Computed values

## bare (111) face of copper, pentanenitrile adsorbed, 0.88 nm² periodic slab, gas held at 10 Pa
transition-state theory on optB88-vdW//r²SCAN+rVV10 results
remark: not checked against measurements
log10 of the fractional coverage of physisorbed or chemisorbed intact molecules in equilibrium with the gas at 250 °C, not counting reactions: -5.8

## Ru(EtCp)2 adsorbed on bare rutile TiO2(110), molecularly adsorbed at 0.87 per nm²
ωB97M-V//r²SCAN+rVV10 results
remark: not checked against measurements; depends on the slab's thickness
adsorption energy (negative if bound): -1.27 eV

## phosphorus impurity at the (10-12)[1-210] symmetric tilt boundary in hexagonal close-packed ruthenium, energetically preferred interstitial position, 0.69 nm² of boundary area per solute atom
DFT (r2SCAN) results
remark: this method missed its lab check
E_seg relative to a substitutional site in bulk Ru (negative if bound): 0.03 eV

## an O vacancy in amorphous In-Zn oxide (In:Zn = 2:1), 168-atom sample no. 2
HSE06 (relaxed in HSE06) + transition-state theory with r²SCAN prefactors results
remark: a learned potential made the glass; not checked against measurements
Ea of defect diffusion in charge state +2, 100–400 °C: 1.02 eV
log10 of the Arrhenius prefactor of the diffusivity in cm²/s for charge +2 between 100 and 400 °C: -1.2

## Be-substituted polar orthorhombic HfO2 with Be on 3.12% of cation sites and 1.56% of the O sites vacant to compensate it, ε_biax = 0%, (111) film, one Hf31BeO63 SQS, monodomain, axes: 1 long, 3 along P (P = 0 in fluorite)
DFT-PBEsol results
remark: not checked against measurements
second-order elastic constant C11: 360 GPa
second-order elastic constant C22: 370 GPa
second-order elastic constant C33: 358 GPa
second-order elastic constant C23: 119 GPa
second-order elastic constant C13: 112 GPa
second-order elastic constant C12: 143 GPa

## OH- and H-passivated Si(100)-2×1 with one of each per dimer, lined up on opposite sides of the dimer row, reaction O-H* + SiH3(NiPr2) → O-SiH3* + HNiPr2 (first ligand exchange), 1.18 nm² surface cell
transition-state theory on HSE06-D3(BJ)//r²SCAN+rVV10 results
remark: r2SCAN+rVV10 missed its lab check on barriers
log10 of the rate constant (s⁻¹) for reaction from the adsorbed state at 100 °C: 6.5
log10 of the rate constant (s⁻¹) for reaction from the adsorbed state at 200 °C: 7.7
log10 of the rate constant (s⁻¹) for reaction from the adsorbed state at 300 °C: 8.5
log10 of the rate constant (s⁻¹) for reaction from the adsorbed state at 400 °C: 9.0

## a-In-Zn-O (cation ratio In:Zn = 1:1), In atom (neighbours O at 2.16, 2.20, 2.22, 2.23 and 2.23 Å; H at 1.90 Å; nearest metal In at 3.19 Å; 1.9 Å from the defect) at an O vacancy holding two H (charge 0; as two H on metals; the missing O was bonded to 4 In; nearest metals In at 2.1 Å, In at 2.1 Å, In at 2.3 Å, In at 2.5 Å and In at 3.5 Å)
r²SCAN ΔSCF results
remark: not checked against measurements; a learned potential made the glass; includes a lasting rearrangement of the glass
indium 3d core-level binding energy minus its mean value in the film without defects: 0.13 eV

## amorphous mixed oxide of indium, gallium and zinc in the atomic proportions 4:1:1, In atom (bonded to 5 O; to 6 O without the defect; 1.94 Å from the defect) at an O vacancy (charge 0; the missing O was bonded to 3 In and 1 Zn; nearest metals In at 1.9 Å, In at 2.0 Å, In at 2.4 Å, Zn at 2.7 Å and Ga at 3.6 Å)
DFT (r2SCAN) results
remark: such values missed their lab check, which had only other elements; a learned potential made the glass; it may ionize in a larger cell
QCC C_Q for In-115: -153 MHz
EFG asymmetry parameter η: 0.68

## gaseous SiH2(OSiMe3)⁺, singlet, cation of: dihydrido(trimethylsiloxo)silicon
ωB97X-D3(BJ) results
ZPVE: 3.613 eV

## O_i defect in amorphous In-Zn oxide, cation ratio In:Zn = 5:1, site forming a peroxide in charge state 0, one O bonded to Zn (1.95 Å) and In (2.36 Å), the other to Zn (2.12 Å) and In (2.15 Å)
DFT (r2SCAN) results
remark: a learned potential made the glass; not checked against measurements, and a related check on crystals missed; one site in one model
charge-state transition level (-2/0) referenced to the VBM: 0.63 eV

## O at the Σ9 (114)[1-10] symmetric tilt boundary in body-centred cubic Mo, interstitial solute, 2.37×10¹⁴ atoms/cm²
PBEsol + Landauer transport results
remark: the same calculation in r2SCAN missed its lab check on pure metals' clean boundaries
RA_doped − RA_clean: 0.113 fΩ m²
specific resistance: 0.955 fΩ m²
⟨R⟩, average electron reflection probability: 54.7 %
Landauer conductance per unit area: 0.5732 ×10¹⁵ S/m²

## dissociation of adsorbed HCOOH into adsorbed HCOO and H on Rh(111)
rev-vdW-DF2 results
stretched O-H bond length in the TS geometry (bond breaking): 1.58 Å
magnitude of the imaginary frequency at the transition state in the rigid-slab approximation: 332 cm^-1
q_Bader(ads) at the TS: -0.41 e
zero-point energy contribution to the forward activation barrier: -0.20 eV

## vacuum-separated HfO2 (111) slab containing 5 cation layers and constructed from the monoclinic structure (space group P21/c), each face with 2 O exchanged for NH per 49 Å²
r²SCAN+rVV10 results
remark: not checked against measurements
mean metal–ligand bond distance ⟨d⟩ in metal layer 1 numbered from the surface and averaged over the two faces: 2.120 Å
mean metal–ligand bond distance ⟨d⟩ in metal layer 2 numbered from the surface and averaged over the two faces: 2.126 Å
mean metal–ligand bond distance ⟨d⟩ in metal layer 3 numbered from the surface and averaged over the two faces: 2.123 Å

## gaseous Hf(NMe2)2(OH)⁻, singlet, anion of: bis(dimethylamido)(hydroxo)hafnium
ωB97X-D3(BJ) results
ZPVE: 4.719 eV

## gaseous tetrakis(ethylmethylamido)tin (Sn(NEtMe)4), C atom (bonded to 3 H and C; one of 4 alike), gas phase, single molecule
r²SCAN ΔSCF on r²SCAN+rVV10 geometries results
C 1s core-electron binding energy (CEBE) relative to vacuum after calibration to a single measured line: 290.05 eV
C 1s binding energy shift relative to C bonded to 4 H in gas-phase CH4: -0.79 eV
C 1s XPS shift due to initial-state effects, relative to C with 4 bonded H neighbors in CH4 vapor: 0.07 eV
C 1s core-level shift minus its initial-state part, relative to C bonded to 4 H in gas-phase CH4: -0.86 eV

## amorphous phase of AlN, one Kr atom, at the minimum-energy site of one simulation cell, centre 2.15 Å from the closest atom of the guest-free glass, closest contact Kr···N = 2.49 Å
r²SCAN on r²SCAN+rVV10 geometries results
remark: not checked against measurements; a learned potential made the glass
solution energy (relative to the free gas, negative if bound): 5.12 eV

## α-cristobalite SiO2(101) with 4.9 single silanols per nm², N atom (in H3N2Ru; bonded to 2 H, N and Ru) of the adsorbed product of the step O-Ru(C5H5)* + N2H4 → O-Ru(NHNH2)* + CpH (earlier: RuCp2 binds at O-H and loses Cp as CpH), coverage 0.61 per nm²
PBEsol ΔSCF on r²SCAN+rVV10 geometries results
remark: not checked against measurements; the product may have lower forms
ΔBE(N 1s) vs. N bonded to 2 H and N in N2H4(g): 1.41 eV

## NbRh3 (Pm-3m), averaged over orientations, single crystal with fully diffuse surfaces
PBEsol + a Boltzmann size-effect model results
remark: not checked against measurements; its bulk resistivity comes from a calculation that missed its lab check
ρ_film (5 nm, 295 K): 17.0 micro-ohm cm
ρ_film (10 nm, 295 K): 12.7 micro-ohm cm
ρ_film (20 nm, 295 K): 10.4 micro-ohm cm
ρ_film (50 nm, 295 K): 8.92 micro-ohm cm

## bare W(110), reaction [CH2O]* + Hf(NEtMe)4 → NEtMe* + [CH2O]Hf(NEtMe)3* (Hf(NEtMe)4 = tetrakis(ethylmethylamido)hafnium) at a full inhibitor layer of trimethoxy(propyl)silane (bound by Si(nPr)(OMe)3 → SiC5H13O2* + CH2O* + ½ H2; 2.0 per nm²), 1.48 nm² cell
r²SCAN+rVV10 results
remark: other bonds change too
transition-state Bader charge of the reacting W atom: 0.58 e
transition-state Bader charge of the reacting O atom: -1.33 e
transition-state Bader charge of the reacting Hf atom: 2.45 e
transition-state Bader charge of the reacting N atom: -1.13 e

## CuSe2 (Pnnm), r²SCAN meta-GGA geometry, axes labelled b, a, c from longest to shortest
LAK results
areal ballistic conductance for transport normal to the (001) plane: 0.517 ×10¹⁵ S/m²
areal ballistic conductance for transport normal to the (100) plane: 0.613 ×10¹⁵ S/m²
areal ballistic conductance for transport normal to the (010) plane: 0.453 ×10¹⁵ S/m²
areal ballistic conductance for transport normal to the (110) plane: 0.587 ×10¹⁵ S/m²
areal ballistic conductance for transport normal to the (101) plane: 0.550 ×10¹⁵ S/m²
areal ballistic conductance for transport normal to the (011) plane: 0.525 ×10¹⁵ S/m²

## decomposition of surface-bound CH3NH to surface-bound CH3 and NH on aluminum-terminated RuAl(100)
optB88-vdW//rev-vdW-DF2 results
remark: not checked against measurements
reaction energy with each species adsorbed separately: -0.06 eV

## gas-phase dissociation BHMe2⁺ → BHMe + CH3⁺
ωB97M-V//ωB97X-D3(BJ) results
remark: not checked against measurements
energy change on dissociation at 0 K: 4.09 eV

## InGaZnO4 (amorphous), O atom (bonded to 1 In, 1 Ga and 2 Zn; 2.34 Å from the defect) at interstitial H (charge -1; as H on metal; nearest metals Zn at 1.6 Å, Zn at 1.8 Å, Ga at 2.6 Å, Zn at 2.7 Å and In at 3.2 Å)
DFT (r2SCAN) results
remark: not checked against measurements; a learned potential made the glass; usually not the lowest form at this charge; without the cell's charged background, about 0.2 eV higher per unit of positive charge; with the core hole its sign may differ
initial-state oxygen 1s core-electron binding energy minus its mean value in the film without defects: -0.04 eV
O 1s binding energy shift without final-state effects, relative to the same atom in the absence of the defect: -0.20 eV

## gaseous MoCl4I⁻, triplet, anion of: tetrachloroiodomolybdenum
ωB97X-D3(BJ) results
shortest center-to-ligand Mo-Cl distance: 2.260 Å
maximum centre-to-ligand Mo–Cl distance: 2.375 Å
Mo–I distance: 2.716 Å
Cl-Mo-Cl bond angle (min.): 90 degrees
largest Cl–Mo–Cl bond angle: 120 degrees
narrowest Cl–Mo–I angle: 90 degrees

## Ni-site Sb in amorphous Zr61Ni39, mean across local environments, one per site
RPBE on r²SCAN geometries results
remark: not checked against measurements; a learned potential made the glass; some hops differ from the host atom's; only 2 sites gave a value; sites were chosen for an easy hop of the host's atom
dopant–vacancy pair binding energy, adjacent Ni vacancy, positive if attractive: 0.14 eV

## an isolated pair of neutral V and Pt atoms, lowest electronic state found, relative to the separate atoms
scalar-relativistic ωB97M-V results
remark: not checked against measurements; lacks spin-orbit coupling, which matters here
E_int at R = 1.6 Å: 3.832 eV
E_int at R = 1.8 Å: -0.983 eV
E_int at R = 2 Å: -2.675 eV

## (110) BCC Ta/(111) FCC Cu stack, from bottom to top, interface supercell of 10:14 surface cells, strain no more than 1.6%, close-packed rows 9° off those of the crystal before
r²SCAN + Landauer transport results
remark: this method missed its lab check; an idealized interface
specific resistance: 0.887 fΩ m²
mean electron reflection probability for incidence from the lower Ta: 64.1 %
electron reflection coefficient R (mean), top Cu side incidence: 45.0 %
Landauer conductance per unit area: 0.6148 ×10¹⁵ S/m²

## w-Ga0.75Sc0.25N:In with In at 2.08% of cation sites, 0 GPa, one Ga35Sc12InN48 quasirandom supercell, spatially uniform +P to −P switching through P6_3/mmc
DFT (r2SCAN) results
remark: not checked against measurements
polarisation switching barrier: 278.6 meV per formula unit
energy of the switched state referenced to the as-built state, dopants staying on the same sites: 3.7 meV per formula unit
half of the polarisation reversal 2P_s along the c-axis: 120.9 μC/cm²

## gaseous SeHF, name: fluorohydridoselenium
B2GP-PLYP-D3(BJ)//ωB97X-D3(BJ) results
adiabatic electron affinity (AEA): 1.13 eV

## diffusion of the Co vacancy along the Σ9 (221)[1-10] symmetric tilt grain boundary in fluorite CoSi2
RPBE results
remark: not checked against measurements
energy of the defect at the boundary minus that of the same defect in bulk CoSi2: -0.76 eV

## anatase TiO2:Bi,F (1 Bi replacing Ti, 1 F replacing O, 8-formula-unit cell), minimum-energy configuration among those examined, no residual stress, sp. gr. Cm
r²SCAN+rVV10 results
remark: not checked against measurements; functionals give different space groups
O character of the VBM: 0.75
Bi character of the VBM: 0.18
Ti character of the VBM: 0.06
Ti-projected weight of the conduction band edge: 0.98

## Ti–O bond cleavage in TiF3-OTi(OH)3 (a cluster model of TiO2) by HF together with H3O⁺ in aqueous solution, 3 additional explicit water molecules, 1 M preassociated etchant, incoming ligand binds to the metal first
ωB97M-V/SMD//B3LYP-D4 results
remark: this method missed its lab check; the change with temperature is unreliable; the metal has fewer neighbors than in many solids, so may react far more easily than its film; the metal may hold too few waters; ωB97M-V's barriers on metals are below measured ones; forms with a further bridge, which can be much lower, were left out
free energy of activation ΔG_act (80 °C, max. rise from reactants or any prior minimum): 41.1 kJ/mol
log10 of the per-bond transition state theory rate in s⁻¹ at 80 °C with 1 M preformed etchant complex: 6.8